NbPbSi$_2$C$_2$Sn$_2$ [Pm, No. 6], 2:2 superlattice by PBEsol => mean Pb–neighbor distance (8 nearest neighbors) 3.093 Å, mean Nb–neighbor distance (8 nearest neighbors) 2.919 Å